compound, system, functional, remark, principal ¹⁷O hyperfine value (smallest in size) [MHz], principal ¹⁷O hyperfine value (middle in size) [MHz], principal ¹⁷O hyperfine value (largest in size) [MHz], core-polarization part of the isotropic ¹⁷O hyperfine coupling [MHz]
ferroelectric orthorhombic hafnia, "Ti(Hf)-C(O), charge +1, spin 1/2, on the O site with 3 Hf at a mean 2.10 Å, about C1 symmetry, nucleus: O with 1 C at 1.41 Å, 2 Hf at 2.18 to 2.42 Å and 1 Ti at 2.20 Å, 1.41 Å from the atom with the most spin", HSE, this charge is never the stable one; the electron may be partly the host's own, 4.12, 6.18, -37.5, 10.9